Calculated properties

Formula	Space group	System	Method	Remark	Result
wurtzite gallium nitride	-	fluorine–tin complex (F_i–Sn_Ga), charge +1, spin 1/2, about C1 symmetry, nucleus: Ga with 4 N at 1.95 to 1.96 Å, 2.68 Å from the atom with the most spin	HSE06	-	quadrupole coupling eQVzz/h of ⁶⁹Ga -2.81 MHz; field-gradient asymmetry η 0.72; net spin on the atom (in its Voronoi cell) -0.001 electrons; net s spin on the atom (in its PAW sphere) -0.002 electrons; net p spin on the atom (in its PAW sphere) -0.005 electrons; net d spin on the atom (in its PAW sphere) 0.002 electrons
thermal ALD of MoSi2 on Si-terminated tetragonal MoSi2(112) from MoF6, then SiH3CH3	-	doses: 10 Pa for 2 s then 100 Pa for 10 s, with 5 s purges	a mean-field microkinetic model on rev-vdW-DF2 (worse than guessing on published processes)	this model missed its lab check; some by-products' volatility is assumed; saturation is unsure, as dense layers rebuild the surface; no growth of MoSi2; that may be false, as this functional puts deposition too far uphill; not yet steady	net Si growth per cycle (100 °C) -0.030 atoms/nm²
SiH3CH3 adsorbed on Si-terminated MnP-type RhSi(011) (axes b < a < c) precovered with 4.4 CH2CHCH2 per nm²	-	1.58 nm² cell	RPBE//rev-vdW-DF2	the same calculation in rev-vdW-DF2 missed its lab check on clean surfaces	adsorption energy (negative if bound) 0.16 eV
thermal ALD of CuAl2 on Al/Cu-terminated θ-CuAl2(101) from Cu(hfac)(cod), then AlI3, then H2	-	doses: 10 Pa for 2 s then 100 Pa for 10 s then 100 Pa for 10 s, with 5 s purges, cod: 1,5-cyclooctadiene, hfac: hexafluoroacetylacetonate	a mean-field microkinetic model on RPBE//rev-vdW-DF2 (worse than guessing on published processes)	this model missed its lab check; the precursor already loosens a ligand as it lands; the model has no sink for the precursor's carbon, so any that stays limits growth; saturation is unsure, as dense layers rebuild the surface; etching; that may be false, as this functional puts deposition too far uphill; the amount may depend on the film's assumed reach; etching may be this functional's error	net Al growth per cycle (400 °C) -10 atoms/nm²; net Cu growth per cycle (400 °C) -5.0 atoms/nm²
gaseous Al(NEtMe)2	-	name: bis(ethylmethylamido)aluminium	binary-encounter-Bethe (BEB) theory on G0W0 levels//ωB97X-D3(BJ)	this method missed its lab check	peak total electron-impact ionization cross section 26.7 Å²
Si2Cl6 adsorbed on the ScSi (010) face terminated by scandium and silicon (c axis shortest, b axis longest)	-	-	rev-vdW-DF2	this method missed its lab check; some starts fell apart, so it may be short-lived	adsorption energy (negative if bound) -3.79 eV; formation energy (against HCl(g), SiH4(g) and H2(g)) -8.53 eV
silver (Ag)	#225	copper diffusion via vacancies, on the Ag sublattice, in a pair with one Ag vacancy	PBEsol on r²SCAN geometries	the same calculation in r2SCAN missed its lab check on differences between solutes	activation energy of diffusion with equilibrium vacancies 1.69 eV; activation energy of diffusion at a fixed vacancy concentration 0.70 eV
splitting of surface-bound SiH3CH3 into surface-bound SiH2CH3 and H on the Ni/Si-terminated (111) face of NiSi already carrying 6.9 adsorbed chlorine atoms per square nanometer	-	surface cell area 1.16 nm²	optB88-vdW//rev-vdW-DF2	the same calculation in rev-vdW-DF2 missed its lab check on clean surfaces' barriers; the saddle has no imaginary mode on a rigid slab; the surface itself rearranges; any barrier to entering the layer is left out	energy of the transition state relative to the gas-phase reactant 0.18 eV
HCOOH* → HCOO* + H* on Mo(110) already carrying 3.6 × 10¹⁴ PF3/cm²	-	surface cell area 1.12 nm²	RPBE//rev-vdW-DF2	not checked against measurements	reaction energy (each species adsorbed separately) -1.14 eV
amorphous-phase As2Se3	-	one NH3 molecule	rev-vdW-DF2 on r²SCAN+rVV10 geometries	not checked against measurements; a learned potential made the glass; in some cells one of the path's saddles is unconfirmed, so the barrier may be too low, or a lower path may be missing, or counted from a lower form of the glass	barrier to diffusion (highest point of the easiest path through the glass, relative to the lowest site, median over 5 cells) 0.87 eV
gas-phase dissociative electron attachment e⁻ + TiH(vinyl)3 → Ti(vinyl)3⁻ (rearranged) + H	-	-	ωB97M-V//ωB97X-D3(BJ)	not checked against measurements; unsure, as CCSD(T) disagrees; a ground state's spin is unsure	thermochemical threshold energy at 0 K 1.75 eV
surface obtained by adding 1.7 HCl units per nm² to clean Si(100) with p(2×2) dimer buckling	-	recoil ejection of SiCl from the surface, COM kick to SiCl along the outward normal, 3 Si-Si bonds to slab, group's Si at depth 1.94 Å from topmost atom, A_cell = 1.18 nm², T = 0 K	r2SCAN	Bader's method divides the host's own bonds unreliably	Bader charge of the kicked Si (before the kick) 0.67 e; mean Bader charge of the Si bonded to it (before the kick) 0.23 e
amorphous In-Ga-Zn oxide (In:Ga:Zn = 1:1:2)	-	O atom (bonded to 1 Ga and 3 Zn; 2.67 Å from the defect) at an O vacancy (charge +2; the missing O was bonded to 4 Zn; nearest metals Zn at 1.9 Å, Zn at 2.2 Å, Zn at 2.4 Å, Zn at 2.7 Å and Zn at 2.9 Å)	r2SCAN	such values missed their lab check; a learned potential made the glass	quadrupole coupling C_Q of ¹⁷O -2.85 MHz; field-gradient asymmetry η 0.80
gaseous MgCl(NH2)	-	name: amidochloromagnesium	binary-encounter-Bethe (BEB) theory on G0W0 levels//ωB97X-D3(BJ)	not checked against measurements	total electron-impact ionization cross section at 10 eV 0.0964 Å²; total electron-impact ionization cross section at 12 eV 0.507 Å²; total electron-impact ionization cross section at 15 eV 1.96 Å²; total electron-impact ionization cross section at 20 eV 4.24 Å²; total electron-impact ionization cross section at 30 eV 7.03 Å²; total electron-impact ionization cross section at 50 eV 9.02 Å²
monoclinic (P21/c) Hf0.5Zr0.5O2 with Sr on 3.12% of the cation sites, compensating vacancies on 1.56% of the O sites and uncompensated vacancies on 1.56% of the O sites	-	stress-free, one quasi-random Zr16Hf15SrO62 cell	r²SCAN+rVV10	-	monoclinic angle 98.9 degrees; volume per cation site 34.75 Å³
RuH2(PF3)4* → RuH(PF3)4* + H* on Ru(0001) already carrying 5.7 × 10¹⁴ CO/cm²	-	surface cell area 1.59 nm²	r²SCAN+rVV10//rev-vdW-DF2	the same calculation in rev-vdW-DF2 missed its lab check on clean surfaces' barriers; it may split as it lands	activation barrier from the adsorbed reactant 0.13 eV